{"formula": "La6RuIr2", "sg": "P2_1/c, no. 14", "xc": "r²SCAN", "unsigned quadrupole coupling constant (QCC) of Ir [MHz]": 425, "highest Ir NQR frequency [MHz]": 214}